Simulation summary

MgRbBr3 in P4/mbm
functional: r2SCAN+rVV10
V/N: 29.5 Å3/atom

BaLi4N2 in Pmmm
functional: DFT (r2SCAN)
V/N: 14.9 Å3/atom

BeBa2Si3 in Imm2
functional: r2SCAN+rVV10
V/N: 24.3 Å3/atom

BaLi2Br4 in I-42m
functional: r2SCAN+rVV10
V/N: 28.3 Å3/atom